{"compound": "gas-phase abstraction WH2Cp2 + Br → WHCp2 + HBr", "method": "ωB97X-D3(BJ)", "Hirshfeld partial charge on the W atom of the first product [e]": 0.20, "distance between the newly bonded Br and H atoms in the second product [Å]": 1.42, "Mayer's bond order for the new bromine-hydrogen bond in the second-listed product": 0.99, "Hirshfeld charge on Br in the second product [e]": -0.10}